| Crystal | Symmetry | Method | Work function φ [eV] |
|---|---|---|---|
| KCu2Au4(001) surface | #123 | DFT-PBE | 1.51 |
| L12 NbZn3(111) surface | #221 | DFT-PBE | 4.08 |